Computed values

- Ta3MoRu4Au4 (space group #44): DFT (PBEsol) (remark: doubtful: the cell and its end members may not have kept one structure) energy of mixing from TaRuAu and MoRuAu in the I4mm structure 10.98 meV/atom